* SrLi6Zn4 (space group P-6m2, no. 187): r²SCAN D_calc 3.038 g/cm3, average distance from each atom to its closest neighbor 2.702 Å, a-axis lattice constant 7.406 Å, c lattice constant 4.497 Å, average distance from the Li site to the atoms in its nearest-neighbour shell 2.983 Å
* Zr2MnIr2CuAl2 (space group Fmm2), +0.75% biaxial strain in the (100) plane: MACE-MPA-0 (machine-learned potential) energy relative to the unstrained structure 1.310 meV atom⁻¹, mean in-plane normal stress in the tension-positive convention 1.760 GPa
* NbPt2Al5 (space group I4/mmm, no. 139): GGA-PBEsol ΔE_f -0.63 eV/atom
* Ag2MgSnSe2Te2 (space group C2): mBJ effective mass of electrons 0.17 m0
* Ga7N3Sb2As2 (space group P1): HSE calculated E_gap 0.73 eV
* Cr5Rh (space group P4/mmm, no. 123): r²SCAN (remark: doubtful) elastic stiffness coefficient c13 74.63 GPa, elastic stiffness coefficient c33 263.3 GPa, elastic stiffness coefficient c44 106.7 GPa, highest spin moment of any atom 2.727 μB, Hill-averaged Poisson ratio 0.188, speed of sound (longitudinal, polycrystalline) 5.875 km s⁻¹
* FeNb2S6 (space group Cm, no. 8): r2SCAN+rVV10 mean atomic volume 18.3 Å³ per atom
* Ag2SiS3 (space group Cc, no. 9): PET-OMat-S (machine-learned potential) (remark: without LO-TO splitting) top zone-centre optical mode 548 1/cm
* Rh2Pt2Ni3Al7 (space group P4/mmm, no. 123): r²SCAN elastic stiffness coefficient c33 226.8 GPa, elastic stiffness coefficient c44 114.8 GPa, Hill-averaged Poisson ratio 0.341, speed of sound (longitudinal, polycrystalline) 5.717 km s⁻¹, polycrystalline shear wave velocity 2.810 km s⁻¹, Debye temperature from elastic wave velocities 400.2 K
* SrMoS4 (space group I41/amd, no. 141), +4.5% biaxial strain in the (001) plane, other dimensions held: AM05 calculated minimum vertical band gap 1.345 eV
* Ru2Ir9Co (space group P4/mmm, no. 123): r²SCAN (remark: doubtful) magnetic moment per atom 0.17 μB per atom
* Cd2Zn3STe4 (space group R3m, no. 160): MACE-MPA-0 (machine-learned potential) elastic stiffness coefficient c44 13.50 GPa, Hill-averaged Poisson ratio 0.341, speed of sound (longitudinal, polycrystalline) 3.397 km s⁻¹, polycrystalline shear wave velocity 1.667 km s⁻¹, Debye temperature from elastic wave velocities 178.2 K
* Sr3Ga2O6 (space group R-3c): HSE calculated minimum vertical band gap 4.075 eV
* K2TaNbO6 (space group Cm, no. 8), -1% uniaxial strain along [001]: HSE calculated E_gap 3.50 eV [observed: unstrained KTa0.5Nb0.5O3 (alloy): band gap 3.6 eV]
* C10H8Cl2F2N2Pt (space group P-1, no. 2), at 0.5 GPa: r2SCAN+rVV10 calculated minimum vertical band gap 2.618 eV
* ZrTa2Fe3 (space group P4/mmm, no. 123), +1.2% biaxial strain in the (001) plane: PBEsol+DMFT calculated E_gap 0.00 eV